Computed values

## Tl2MgRh3F12 in R-3m, #166
r2SCAN meta-GGA results
net magnetic moment μ: 0.1 μ_B/atom

## SrCuZn3 in Cmcm, #63
r2SCAN meta-GGA results
Drude plasma frequency: 5.07 eV
Fermi-surface rms average of vF: 6.19 ×10⁵ m/s
ρλ: 13.3 ×10⁻¹⁶ Ω m²
smallest intraband plasma frequency: 4.42 eV
maximum Drude plasma frequency: 5.51 eV
ρλ product along the best axis: 11.5 ×10⁻¹⁶ Ω m²

## Sr2MnPt4Ge3 in P-4m2, #115
r2SCAN meta-GGA results
number of electrons in occupied 3d states per Mn atom: 5.5
mean energy of the filled manganese 3d states measured from the Fermi level: -3.40 eV
number of electrons in occupied 5d states per Pt atom: 9.1
mean energy of the filled platinum 5d states measured from the Fermi level: -3.72 eV
number of electrons in occupied 4s states per Ge atom: 1.6
mean energy of the filled germanium 4s states measured from the Fermi level: -9.11 eV

## Pd4Cu5Ge in P-1
r2SCAN meta-GGA results
interband ε2 averaged over 800–2500 nm: 39

## RbCdAsO4 in R-3, #148
r²SCAN shifted to the HSE06 gap results
direct optical absorption onset E_onset at 1 μm⁻¹: 5.01 eV
calculated absorption onset relative to the band gap: 0.90 eV
direct optical absorption onset E_onset at 10 μm⁻¹: 5.29 eV
absorption coefficient at 589 nm from direct transitions: 0.00 per μm
theoretical maximum power conversion efficiency of a 0.5 μm thick solar cell from direct absorption: 0.0 %

## Mg3Ga2Cr12Se24 in I-4m2, #119
r2SCAN meta-GGA results
effective mass of electrons: 0.36 mₑ

## MgAgIn in I4mm, #107
r2SCAN meta-GGA results
first-neighbor distance r(Mg–In): 2.90 angstrom
first-neighbor distance r(Ag–In): 2.97 angstrom

## Fr2VOF4·H2O in C2/c, #15
r²SCAN+U results
hull distance: 0.0 meV/atom
crystallographic density Dx: 5.51 g cm⁻³
DFT+SOC formation energy: -2.475 eV atom⁻¹

## BaCa2Al in P4mm, #99
r2SCAN meta-GGA results
Ba 5d PDOS at EF (states/eV/Ba atom): 0.66
Ca 3d PDOS at EF (states/eV/Ca atom): 0.39
Al 3p PDOS at EF (states/eV/Al atom): 0.54

## SrPdPtGe2 in P4/nmm, #129
r2SCAN meta-GGA results
CIE L*: 84
CIELAB a*: 0.00
b*: 16
C* value in CIELAB color space: 16

## SrAg2Ge2 in I4/mmm
r2SCAN meta-GGA results
C_abs/V of a small sphere in water (400–700 nm): 17 μm²/μm³
C_abs/V of a small sphere in water (700–1350 nm): 12 μm²/μm³

## ZrIrSi in P-62m
r2SCAN meta-GGA results
reflectivity at 450 nm: 47 %
reflectivity at 550 nm: 52 %
reflectivity at 633 nm: 51 %
reflectivity at 650 nm: 51 %

## Na2LiUCl6 in R3, #146
r²SCAN+U results
hull distance: 49 meV/atom
crystallographic density Dx: 3.25 g cm⁻³

## Sc2Zr in C2/m
r2SCAN meta-GGA results
mean atomic volume: 24 Å^3/atom

## potassium tetracyanopalladate(II) in P21/c, #14
r2SCAN meta-GGA results
B0: 15 GPa

## silica in Cc, #9
r2SCAN meta-GGA results
elastic stiffness constant C46: 8.4 GPa

## Mn3Al in Pmmm, #47
r2SCAN meta-GGA results
B0: 84 GPa

## Sc5MgRu4 in P4/mmm, #123
r2SCAN meta-GGA results
enthalpy of formation: -0.5 eV atom⁻¹

## Sr4PaNp3N8 in R-3m, #166
r2SCAN meta-GGA results
magnetisation μ0M: 0.43 T
spin polarization P at the Fermi energy: 98 %

## Ba3Cu2Sb4 in C2/m, #12
r²SCAN+rVV10 results
number of electrons in occupied 5p states per Sb atom: 4.3
mean energy of the filled antimony 5p states measured from the Fermi level: -2.63 eV

## La6SbAs2P3 in C2/m, #12
r²SCAN+rVV10 results
magnitude of CQ(As): 2.85 MHz
maximum arsenic nuclear quadrupole resonance (NQR) frequency: 1.43 MHz

## rhodium(III) sulfide in R-3, #148
HSE06 hybrid DFT results
calculated energy gap: 0.7 eV
expt.: Rh2S3 (orthorhombic, Pbcn): band gap = 0.8 eV (thermal gap)

## C21H16O in P-1, #2
HSE06 hybrid DFT results
calculated energy gap: 3.4 eV

## CaZrGeO5 in P-1, #2
r2SCAN meta-GGA results
mh* (2° from c): 0.68 mₑ
effective mass of holes at 14° to the bc-plane normal: 9.9 mₑ
effective hole mass along a direction 20 degrees from the crystallographic b axis: 17 mₑ